Calculated properties

When PtAl2 in Fm-3m (fluorite-type structure, in tension along [210], other stresses relaxed) is calculated with r2SCAN (remark: past the first instability in r2SCAN), the stiffness of the softest long-wavelength acoustic wave (at 10% tensile strain) is -11.3 GPa, the stiffness of the softest long-wavelength acoustic wave (at 12.5% tensile strain) is -17.6 GPa, the stiffness of the softest long-wavelength acoustic wave (at 20% tensile strain) is -22.3 GPa and the stiffness of the softest long-wavelength acoustic wave (at 30% tensile strain) is -51.4 GPa.
When SiFCH3* dissociation into CH3* + SiF* on the silicon-terminated (210) surface of HfSi (b < c < a setting) is calculated with rev-vdW-DF2 (remark: not checked against measurements), the reaction energy (each species adsorbed separately) is 0.89 eV.